DFT results

[LAK on r²SCAN geometries] GaAlAs2 (P-4m2) with Mg on 12.5% of the Al sites (1.4×10²¹ cm⁻³), ordered alloy, periodic array of neutral dopants, at the undoped r2SCAN lattice, no spin-orbit coupling (remark: not checked against measurements): Ec(Γ) − E_CBM in the undoped host = 0.142 eV, doping-induced change in the conduction valley offset EΓ − Ec = -0.022 eV, energy of the conduction valley at 0.94 along Γ→M above the CBM, undoped host = 0.247 eV, shift on doping of the conduction valley located 0.94 of the way from Γ to M relative to the conduction band minimum = 0.027 eV